DFT results

According to r2SCAN meta-GGA, HfTi2Fe9 (R-3m) has a resistivity times mean free path along worst axis of 25.2 ×10⁻¹⁶ Ω m² and a spin polarisation of current of 16 %.
According to r²SCAN+rVV10, C14H15AlBCl4NO2 (P-1) has a mean Bader charge (N) of -1.09 e, a mean Bader charge (H) of 0.11 e, a mean Bader charge (Al) of 2.46 e, a mean Bader charge (B) of 2.26 e, a mean Bader charge (C) of 0.06 e and a mean Bader charge (O) of -1.37 e.
According to r²SCAN+U+rVV10, Mn₂AtCl₃ (P3̄m1, No. 164) has a theoretical band gap of 2.9 eV.
At the r2SCAN meta-GGA level, KNdPdO₃ (C2/m, No. 12) shows a field gradient Vzz (K) of -0.97 ×10²¹ V/m², a field gradient's asymmetry (K) of 0.25, a quadrupole coupling size (K) of 1.42 MHz and a highest NQR line (K) of 0.717 MHz.
At the r2SCAN meta-GGA level, CdH2P2O7 (C2/c) shows an energy above hull of 0.0 meV/atom, a cohesive energy of 4.62 eV/atom and a density of 3.50 g/cm³.
According to r²SCAN+rVV10, AmICl (Pnma, No. 62) has an electron density of states mass of 0.32 m_e, an effective density of conduction states at 300 K of 4.5e+18 per cm³, a distance to the next conduction band of its spin of 0.65 eV, a distance to the conduction bottom of the other spin of 0.42 eV, a hole mass of 41 m_e and a hole density of states mass of 19 m_e.
At the r2SCAN meta-GGA level, Ca4Au3 (R-3m) shows an elastic constant (C11) of 64.6 GPa, an elastic constant (C12) of 36.2 GPa, an elastic constant (C13) of 30.8 GPa, an elastic constant (C33) of 59.2 GPa, an elastic constant (C44) of 19.4 GPa and an elastic constant (C14) of 3.1 GPa.
At the r2SCAN meta-GGA level, Rb₂PdH₄ (P4₂/mnm, No. 136) shows an electron mass (in the ab plane) of 1.7 m_e and an electron mass (along c) of 0.58 m_e.
According to r2SCAN meta-GGA, Ni₆Cu₅Ge (Immm, No. 71) has a permittivity at 633 nm (ε1) of -9.6 and a permittivity at 633 nm (ε2) of 19.
According to r2SCAN meta-GGA, TaWB₃ (Cmcm, No. 63) has a mean interband ε2 from 800 to 2500 nm of 58.
According to HSE06 hybrid DFT, BaCuInSe₃ (Cmcm, No. 63) has a theoretical least direct gap of 0.85 eV, a theoretical band gap with spin-orbit coupling of 0.78 eV and a theoretical least direct gap with spin-orbit coupling of 0.78 eV.
According to r2SCAN meta-GGA, CoPd₂ (Immm, No. 71) has a magnetisation of 0.77 T and a spin polarisation at Fermi level of -59 %.
According to r²SCAN+rVV10 shifted to the HSE06 gap, Zn2TcBr8 (C2/m) has a refractive index at long wavelengths of 2.23, an electronic permittivity of 4.95, a refractive index at 589 nm of 2.60, a birefringence at long wavelengths of 0.166, a birefringence at 589 nm of 0.305 and an onset of direct absorption at 1 per μm of 2.16 eV.
At the r2SCAN meta-GGA level, iron(III) selenide (Fe₂Se₃) (C2/m, No. 12) shows a bulk modulus of 50 GPa.
At the r²SCAN+rVV10 level, Ca₂P₂S₆ (R3̄, No. 148) shows a hole mass (in the ab plane) of 2.3 m_e and a hole mass (along c) of 1.6 m_e.
At the r2SCAN meta-GGA level, RhAuBi2 (P-3m1) shows an electrons per atom (filled shells, Bi 6p) of 3.1 and a band centre from the Fermi level (filled shells, Bi 6p) of -3.33 eV.
At the r²SCAN shifted to the HSE06 gap level, Y2Zr2O5Se2 (I4/mmm) shows a refractive index at long wavelengths of 2.29, an electronic permittivity of 5.24, a refractive index at 589 nm of 2.39, a birefringence at long wavelengths of 0.003, a birefringence at 589 nm of 0.004 and an onset of direct absorption at 1 per μm of 3.30 eV.
According to r2SCAN meta-GGA, ZrNiSi (P21/m) has a plasma frequency of 1.55 eV, a rms Fermi velocity of 2.04 ×10⁵ m/s, a resistivity times mean free path of 44.6 ×10⁻¹⁶ Ω m², a lowest plasma frequency of 1.07 eV, a highest plasma frequency of 2.06 eV and a resistivity times mean free path along best axis of 27.8 ×10⁻¹⁶ Ω m².
At the r²SCAN+rVV10 shifted to the HSE06 gap level, K2ZrCl4F2 (C2/m) shows a refractive index at 589 nm (nearly perpendicular to the bc plane) of 1.63, a refractive index at 589 nm (at 8° from c) of 1.74 and a refractive index at 589 nm (along b) of 1.74.
At the r²SCAN+rVV10 level, Ga₆SnTe₁₀ (C2, No. 5) shows an electrons per atom (filled shells, Ga 4s) of 1.2, a band centre from the valence band top (filled shells, Ga 4s) of -7.12 eV, an electrons per atom (filled shells, Ga 4p) of 1.9, an electrons per atom (filled shells, Sn 5s) of 1.9, a band centre from the valence band top (filled shells, Sn 5s) of -5.78 eV and an electrons per atom (filled shells, Sn 5p) of 1.8.
At the r2SCAN meta-GGA level, Rb₂NaHoF₆ (I4/m, No. 87) shows an electron mass (in the ab plane) of 0.51 m_e and an electron mass (along c) of 0.52 m_e.
According to r2SCAN meta-GGA, Sc5Ni2Al4 (Pbam) has a resistivity times mean free path along worst axis of 46.8 ×10⁻¹⁶ Ω m².
According to r²SCAN+rVV10, Rb5GaBr6 (C2/m) has a mean Bader basin volume (Rb) of 29.3 Å³, a mean Bader basin volume (Ga) of 27.1 Å³ and a mean Bader basin volume (Br) of 46.8 Å³.
According to r²SCAN+U, Mg₃₀NiMnO₃₂ (P4/mmm, No. 123) has an energy above hull of 4 meV/atom and a density of 3.76 g/cm³.